{"compound": "CsRbTe2", "space_group": "Pmc21", "method": "PET-OMat-S+D3(BJ) (machine-learned potential)", "volume per atom [Å^3/atom]": 41.3}